Computed values

When double perovskite Ba2InNbO6 is calculated with hybrid DFT (HSE06), the calculated band gap is 5.12 eV. We ran r2SCAN+rVV10 with HSE06 band edges on a cubic CdTe (100)/tetragonal TeO2 (101) stack and found that its VBO (film − the substrate) is 2.11 eV and its CBO (film − the substrate) is -0.727 eV.